| formula | space group | method | computed band gap [eV] |
|---|---|---|---|
| SrLa5Ga5SiO18 | P3 | HSE | 5.34 |
| Al2TeO6 | P4_2/mnm | HSE | 4.23 |